Within r²SCAN, oxygen vacancy near the a-Y2O3/a-SiO2 interface (1.3 Å from interface 1 in a-Y2O3, coordinated by 4 Y) (remark: one site in one model; not converged with the cell's size; a lower structure may be missing; the same calculation in HSE06 missed its lab check) is found to have a thermodynamic charge-state transition energy (+2/+1) measured from the valence band top of amorphous Y2O3 of 3.00 eV.